| crystal | space group | case | theory | result |
|---|---|---|---|---|
| ordered Sr0.5Ca0.5TiO3(100) surface | I-42m | 8.1 Å film | PBEsol | calculated Eg (direct) 2.489 eV |
| HfZr2N3 | P-3m1 | - | PBE | electronic density of states near the Fermi level (within about 0.4 eV) 0.315 states/eV per atom |
| TaS2 | - | sheet | PBEsol | electronic density of states near the Fermi level (within about 0.4 eV) 0.425 states/eV per atom |
| cubic TaC(110) surface | - | 11.1 Å film | vdW-DF-cx | electronic density of states near the Fermi level (within about 0.2 eV) 0.367 states/eV per atom |